{"formula": "GeAt₂", "sg": "P3̄m1, trigonal", "xc": "vdW-DF-cx", "density [g/cm3]": 7.36, "energy above the lowest-energy combination of other phases [meV/atom]": -127}
{"formula": "Sr₂CaH₆", "sg": "Pnma, orthorhombic", "xc": "r²SCAN", "density [g/cm3]": 2.96}
{"formula": "Ti₂MoC₃", "sg": "Pnma, orthorhombic", "xc": "r²SCAN", "density [g/cm3]": 6.21, "energy above the lowest-energy combination of other phases [meV/atom]": 78, "cohesive energy [eV/atom]": 6.99, "N(E_F) [per eV per atom]": 0.28}
{"formula": "BiICl₂", "sg": "Cmcm, orthorhombic", "xc": "r2SCAN+rVV10", "density [g/cm3]": 5.78, "energy above the lowest-energy combination of other phases [meV/atom]": 28, "cohesive energy [eV/atom]": 2.62}